Computed values

r2SCAN run on In2NOSc6 [P4/mmm] finished: theoretical density = 4.975 g/cm³, mean distance to the closest neighbouring atom = 2.402 Å, a = 4.455 Å, c-axis lattice parameter = 8.904 Å, mean bond length between the O site and its 6 nearest neighbours = 2.235 Å
r2SCAN run on B4NbTa [Cmmm] finished: theoretical density = 9.567 g/cm³, mean distance to the closest neighbouring atom = 2.001 Å, a = 6.188 Å, length of lattice vector b = 10.72 Å, c-axis lattice parameter = 6.640 Å